Fe6GaGe [P4/mmm] by r2SCAN -> volume scaling exponent of the magnetic moment 0.77, bulk modulus under hydrostatic loading 160 GPa
Y3FeAg [P21/m] by r2SCAN -> volume scaling exponent of the magnetic moment 0.74, bulk modulus under hydrostatic loading 56.5 GPa
MnNiAs6 [C2/m, #12] by r2SCAN -> volume scaling exponent of the magnetic moment 3.85, bulk modulus under hydrostatic loading 59.0 GPa
PdV2Te6 [C2/m] by r2SCAN+rVV10 -> volume scaling exponent of the magnetic moment 0.44, bulk modulus under hydrostatic loading 33.3 GPa
Sc2Mg5Zr [Amm2, #38] by r2SCAN -> volume scaling exponent of the magnetic moment 2.61, bulk modulus under hydrostatic loading 52.8 GPa
Zr8Fe2Zn [C2/m, #12] by r2SCAN -> volume scaling exponent of the magnetic moment 4.06, bulk modulus under hydrostatic loading 90.8 GPa
FeCo4Ni4 [I4/mmm] by r2SCAN -> volume scaling exponent of the magnetic moment 0.42, bulk modulus under hydrostatic loading 218 GPa
CoIr2Al4 [R-3m, #166] by r2SCAN -> volume scaling exponent of the magnetic moment 2.90, bulk modulus under hydrostatic loading 173 GPa